Crystal, Symmetry, Case, Functional, Remark, Isotropic ²⁹Si hyperfine coupling a [MHz], Axial ²⁹Si hyperfine coupling b (A∥ = a + 2b) [MHz]
diamond cubic Si, Fd-3m, "B on Si's site next to Zn on Si's site, charge 0, spin 1/2, about Cs symmetry, nucleus: Si with 4 Si at 2.36 to 2.37 Å, 3.81 Å from the atom with the most spin, mean of 2 alike, the lower in isotropic coupling's size of 2 such", PBEsol on HSE06 geometries, the ground state is unsure; probably depends on the cell's size; the isotropic part lacks core polarization, -4.74, -2.40
β-Si₃N₄, P6₃/m, "yttrium on the silicon site (Y_Si), charge 0, spin 1/2, about Cs symmetry, nucleus: Si with 4 N at 1.65 to 1.78 Å, 3.72 Å from the atom with the most spin, mean of 2 alike", HSE06, the isotropic part lacks core polarization, 3.61, -0.19